Simulation summary

SCAN run on Pb3Sn2S3Se2 in I4mm, (110) face, 11.8 Å thick finished: valence band maximum below the vacuum level = 4.5 eV
SCAN run on marrite (AgPbAsS3) (remark: doubtful: it includes the strain energy of another functional's geometry) finished: E_f = -0.3 eV/atom
HISS run on Zr2TiN in P63/mmc, (10-10) face, 11.0 Å thick finished: vacuum work function = 3.3 eV
DFT (PBEsol) run on KYO2 in P63/mmc, (11-20) face, 8.6 Å thick finished: valence band maximum below the vacuum level = 3.1 eV
WC run on CoPdAu2Sn4 in C2/m, (010) surface, 4.1 Å film finished: vacuum work function = 4.4 eV
DFT (PBEsol) run on ordered LaSe0.8S0.2 in I4/mmm, (100) face, 6.3 Å thick finished: calculated bandgap = 0.0 eV
MACE-MPA-0 (machine-learned potential) run on Fe5Co2Ni5 in C2/m finished: E_f = 0.0 eV/atom
r2SCAN meta-GGA run on Rh3Te8 in R-3, point defect Br_Te (4-fold site), substituted fraction x = 1/24 finished: substitution energy = 0.5 eV